Simulation summary

crystal, symmetry, system, functional, remark, result
Ru₂Al₃, "I4/mmm, No. 139", "F bound to the Ru vacancy, Ru vacancy creation plus F insertion beside 5 Al, chemical potentials set by F₂ gas and pure ruthenium", DFT (r2SCAN), not checked against measurements, E_sol (no ZPE) -0.78 eV; heat of solution with zero-point correction -0.77 eV
Ni₂Al₃, "P3̄m1, No. 164", "Oᵢ, most stable site, O next to 4 Al, host Ni displaced off the lattice sites, O taken from O2 gas", r2SCAN+rVV10 on rescaled r2SCAN geometries, not checked against measurements, E_sol (no ZPE) -2.70 eV; dissolution energy with r2SCAN zero-point correction -2.68 eV
WC, "P6̄m2, No. 187", "Ag_C, Δμ_i ≤ 0 and vacancy E_f ≥ 0 as the only bounds on the rich limits, no limits from other compounds", PBEsol on r2SCAN geometries, not checked against measurements, "solution energy of Ag under W-rich conditions, relative to bulk Ag 9.53 eV; solution energy of Ag under C-rich conditions, relative to bulk Ag 10.02 eV"
TaC, Fm-3m, "Ag on C's site, rich limits set by the pure elements or spontaneous vacancies, ignoring other compounds", RPBE on r2SCAN geometries, not checked against measurements, "solution energy of Ag under Ta-rich conditions, relative to bulk Ag 5.50 eV; solution energy of Ag under C-rich conditions, relative to bulk Ag 5.92 eV"
Co_i in amorphous Si₃N₄, -, "charge state 0, ground-state site in each structural model, averaged over models", r2SCAN+rVV10 on r2SCAN geometries, not checked against measurements; a learned potential made the glass; the guest binds to a flaw of the glass in some cells, E_sol (ref. bulk Co) 1.22 eV; incorporation energy relative to an isolated Co atom -3.67 eV
Si₂N₂O in the amorphous state, -, "one N2 molecule, min.-energy site, 1 cell, d(center–nearest atom) = 3.21 Å in pristine glass, min. contact d(N···O) = 3.08 Å", r2SCAN on r2SCAN+rVV10 geometries, "not checked against measurements; a learned potential made the glass; for the intact gas, which may also react with the glass", incorporation energy relative to the isolated gas species (negative if bound) -0.04 eV
an extra Ag atom in amorphous Hf41Si11N48, -, "relaxed from the largest voids, mean over sites", RPBE on r2SCAN geometries, not checked against measurements; a learned potential made the glass, E_sol (ref. bulk Ag) 1.16 eV
Ir, "Fm3̄m, No. 225", "Cᵢ, lowest-energy site, C coordinated by 6 Ir, C from CH₄ with H₂ released", DFT (r2SCAN), this method missed its lab check on heats of solution, E_sol (no ZPE) 4.11 eV; heat of solution with zero-point correction 3.55 eV